First-principles data

(11-20) facet of α-AlF3, reaction Al* + F* + SiH4(g) → AlH* + SiH3F(g) at a top Al atom (originally bonded to 5 F), 1.39 nm² supercell by ωB97M-V//r2SCAN+rVV10 (remark: not checked against measurements) → reaction energy of ligand uptake 0.54 eV
bare amorphous Al2O3, reaction AlCl3* + TMEDA(g) → AlCl3(TMEDA)* (TMEDA = tetramethylethylenediamine) at a top Al atom (originally bonded to 3 O), 1.11 nm² cell by ωB97M-V//r2SCAN+rVV10 (remark: not checked against measurements; a state may be metastable; one patch of a glass that a learned potential made) → reaction energy of ligand uptake -1.24 eV
pristine monoclinic HfO2(-111), reaction Hf* + Hacac(g) → Hf(acac)* + H* (on O) at a top Hf atom (originally bonded to 6 O), 1.31 nm² supercell by ωB97M-V//r2SCAN+rVV10 (remark: not checked against measurements) → reaction energy of ligand uptake -3.03 eV